Computed values

| crystal | symmetry | system | theory | remark | substitution energy [eV] |
|---|---|---|---|---|---|
| AgBi2Se3Cl | P21/m | I_Cl, 1 in every 4 substituted | optB86b-vdW | doubtful: it includes the strain energy of another functional's geometry | 0.8 |
| TaMoN | P4/nmm | In_Mo, 1 in every 8 substituted | AM05 | doubtful: it includes the strain energy of another functional's geometry | 2.6 |